cubic BN, Cl_N center
functional: r²SCAN
local moment on the Cl atom (charge -1, in its PAW sphere): 0.02 μB